{"compound": "SnPt2S2Se4", "space_group": "P3m1, #156", "method": "HSE06+D3(BJ)", "V/N [Å³ per atom]": 20}
{"compound": "calcium yttrium oxide CaY2O4", "space_group": "Fd-3m, #227", "method": "DFT-HSE06", "V/N [Å³ per atom]": 16}
{"compound": "Ga2AsBi", "space_group": "I-42d", "system": "at 3 GPa", "method": "DFT-PBEsol", "V/N [Å³ per atom]": 25}
{"compound": "HfZrV2C2N2", "space_group": "C2/m, #12", "method": "SevenNet-0 (machine-learned potential)", "V/N [Å³ per atom]": 11}